First-principles data

| compound | case | method | remark | result |
|---|---|---|---|---|
| O interstitial near the Al2SiO5/GaN(0001) interface | 0.4 Å into the amorphous Al2SiO5 from interface 2, the N face, (000-1), of GaN against Al2SiO5, bonded to 1 H + 1 N at charge 0, bonded to 2 Al at charge -2 | TASK | one site in one model; includes a wider rearrangement of the stack; the defect moves or rebonds away from this site; the same calculation in HSE06 missed its lab check | transition level above valence band of GaN (0/-2) 0.06 eV |
| free-standing (001) slab of polar orthorhombic (Pca21) Hf0.5Zr0.5O2 with 6 cation layers | P along c, Hf and Zr in alternate planes, 1×2 periodicity, 2 OH⁻ on the positive polar surface and 2 H⁺ on the negative polar surface, doping 1 Ba_Hf and 1 V_O per 53 Å², dopant sites in the top cation layer of the positive polar surface | PBEsol on r2SCAN+rVV10 geometries | not checked against measurements; includes a lasting rearrangement of the host; sensitive to the arrangement of H | change on doping in the vacuum-level step (polarization's positive face minus polarization's negative face) 0.20 eV |
| gaseous Al(OAc)3 | name: tris(acetato)aluminium | binary-encounter-Bethe (BEB) theory on Hartree-Fock orbitals with an ωB97M-V threshold | this method missed its lab check | peak total electron-impact ionization cross section 21.9 Å² |
| a-In–Ga–Zn–O with cation ratio In:Ga:Zn = 4:2:3 | Zn atom (bonded to 4 O; 3.96 Å from the defect) at an O vacancy with one H 2.7 Å away (charge -1; as H on metal; the missing O was bonded to 1 In, 1 Ga and 1 Zn; the metals nearest to the vacant site are Zn at 1.8 Å, In at 1.8 Å, In at 2.8 Å, In at 2.9 Å and Ga at 3.1 Å) | HSE06 on r2SCAN geometries | such values missed their lab check; a learned potential made the glass; metals trap two of the electrons, and in HSE06 such forms are almost never as stable as charge +1 | quadrupole coupling C_Q of ⁶⁷Zn 16.1 MHz |
| additional gold atom in the amorphous Zr41Si11N48 matrix | initially placed in the largest voids and relaxed, averaged over sites | r²SCAN | a learned potential made the glass | Bader charge of Au (at the easiest hop's saddle) -1.10 e; Bader volume of Au (at the easiest hop's saddle) 26.8 Å³; magnetic moment of Au (at the easiest hop's saddle) 0 μB; distance from Au to its nearest atom (at the easiest hop's saddle) 2.41 Å |
| amorphous Ga-Zn-O with Ga:Zn = 1:2 | O atom (bonded to 1 Ga and 3 Zn; 2.71 Å from the defect) at an O vacancy holding one H (charge -1; as H on metal; the missing O was bonded to 1 Ga and 3 Zn; nearest metals Zn at 1.8 Å, Zn at 1.9 Å, Zn at 1.9 Å, Ga at 2.3 Å and Zn at 3.2 Å) | LAK on r2SCAN geometries | such values missed their lab check; a learned potential made the glass; metals trap two of the electrons, and in HSE06 such forms are almost never as stable as charge +1 | quadrupole coupling C_Q of ¹⁷O -2.41 MHz |
| single H-MoTe2 sheet on a polar single sheet of Ga2Te3 in the α-In2Se3 structure type | 2×2 on √3×√3 cells, rotated by 30°, the polar layer strained to fit, the polar layer's dipole towards H-MoTe2, which lies on its fourfold side | HSE06 on r2SCAN+rVV10 geometries | not checked against measurements | valence band maximum relative to the vacuum above (at 0.47 of the way from Γ to K in the supercell's folded zone) -4.649 eV; share of the valence band maximum on layer 1 from the bottom 100 %; share of the valence band maximum on layer 2 from the bottom 0.00 %; conduction band minimum relative to the vacuum above (at M in the supercell's folded zone) -3.937 eV; share of the conduction band minimum on layer 1 from the bottom 97 %; share of the conduction band minimum on layer 2 from the bottom 3 % |
| a 6-atom Mg cluster on bare C54-TiSi2(001) | unreacted with the surface | RPBE | the same calculation in r2SCAN+rVV10 missed its lab check; a larger cell may hold a lower, longer shape; rests on an intact structure that is metastable against reacting with the surface; the thin slab distorts; the surface is metastable, as it has a lower form | energy of the heaped or upright form less the flat-lying form 0.63 eV |
| surface decomposition of AlI4* to AlI3* + I* on the Al termination of Al3Ti(110) | - | optB88-vdW//rev-vdW-DF2 | this method puts whole depositions too far uphill; a pose with a barely broken bond is lower | reaction energy (each species adsorbed separately) -0.92 eV |
| Cl diffusion in the Σ9 symmetric tilt grain boundary of fcc Ir with (221) boundary plane and [1-10] tilt axis | - | r²SCAN | this method missed its lab check | activation energy including any defect formation (along [1-10]) 2.30 eV; activation energy including any defect formation (along [11-4]) 2.76 eV; activation energy in the easiest direction minus the bulk's -0.89 eV; activation energy in the easiest direction minus the bulk's, plus the segregation energy -2.55 eV |
| Q³ α-cristobalite SiO2(101) surface (4.9 SiOH nm⁻²) | those unreacted O-H bonds that were held in place (2 per cell) around the step Mg-O-H* + HfCl4 → Mg-O-HfCl3* + HCl (earlier: MgCp2 binds at O-H and loses Cp as CpH, then H2O replaces the grafted group's Cp with OH, releasing CpH), 1.6 nm² surface cell | finite-field PBEsol | not checked against measurements; other bonds also changed, which the equation doesn't show; each bond is taken as a local mode | summed infrared intensity of their stretches (before the step, field normal to the surface) 10 km/mol |
| bare hexagonal La2O3(0001) surface | F atom (bonded to 3 La of the surface) of reacted ClF3 (split into ClF (on La) and 2 × F (on La)), 0.83 nm⁻² coverage | r2SCAN on r2SCAN+rVV10 geometries | other products may be lower; a little less sure, as it converged slowly | Bader charge of F (with the core hole, counting its charge) -0.04 e; adsorbate's gain of Bader electrons with the core hole (which overstates the charge transfer) 0.21 |
| substitutional Hf on an In site near the amorphous HfO2/amorphous In3GaZn2O8 interface | 6-coordinated site (all O) in amorphous In3GaZn2O8, 6.6 Å away from interface 1 | HSE | one site in one model; shallow levels aren't counted | stable charge across the gap of amorphous In3GaZn2O8 1 e |
| acid dissociation [Pb(C5H7O2)(H2O)3]⁺ ⇌ [Pb(C5H7O2)(OH)] + 2 H2O + H⁺ in water | ligand, in any protonation state: acetylacetonate | r2SCAN-D4/SMD//B3LYP-D4 with 12 explicit outer waters | the same calculation in ωB97M-V/SMD missed its lab check; the method's mean absolute error on like measurements is 2.6 log units | pKa at 25 °C 6.5 |
| F diffusion into the Rh(110) surface | 1.6 F atoms per nm², from the lowest-energy adsorption site to the lowest-energy subsurface site at depth ≤ 2.15 Å | BEEF-vdW on rescaled rev-vdW-DF2 geometries | not checked against measurements; the saddle leads to a state with a displaced host atom | overall barrier (without zero-point energy) 4.35 eV |
| a-In–Ga–Zn–O with cation ratio In:Ga:Zn = 2:1:2 | O atom (bonded to 2 In, 1 Ga and 1 Zn; 3.42 Å from the defect) at an O vacancy holding one H (charge -1; as H on metal; the missing O was bonded to 3 In and 1 Zn; nearest metals In at 1.8 Å, In at 2.2 Å, Zn at 2.2 Å, In at 2.3 Å and Zn at 3.7 Å) | r²SCAN | such values missed their lab check; a learned potential made the glass; it may ionize in a larger cell; metals trap two of the electrons, and in HSE06 such forms are almost never as stable as charge +1 | quadrupole coupling C_Q of ¹⁷O -2.24 MHz; field-gradient asymmetry η 0.18 |